DFT results

crystal & case & theory & remark & result \\
\hline
melt-quenched amorphous InGaZnO$_4$ (quench rate 3 K/ps) & Ga atom (bonded to 4 O; 2.63 Å from the defect) at an O vacancy holding one H (charge +1; as H on metal; the missing O was bonded to 2 Ga and 2 Zn; nearest metals Zn at 1.6 Å, Zn at 2.2 Å, Ga at 2.3 Å, Ga at 2.6 Å and Ga at 3.5 Å) & DFT (r2SCAN) & not checked against measurements; a learned potential made the glass; without the cell's charged background, about 0.2 eV higher per unit of positive charge; with the core hole its sign may differ & initial-state Ga 1s binding-energy shift (relative to its element's mean in the defect-free film) 0.11 eV; initial-state Ga 1s binding-energy shift (relative to the same atom without the defect) 0.08 eV \\
a-SiO$_2$ (normal density, bond-switching model) & reaction Si-O + HF → Si-F + H-O of one molecule with one Si-O bond, at one 1.64 Å bond picked for a low product, with the attacked Si bonded to 4 O, and the leaving O to 2 Si at an angle of 143° to the bond, at the transition state & r2SCAN+rVV10 & the glass is a bond-switching model & Bader charge of the attacked Si 3.26 e; Bader charge of the leaving O -1.56 e; Bader charge of the molecule's F -0.79 e; Bader charge of the transferred H 0.69 e \\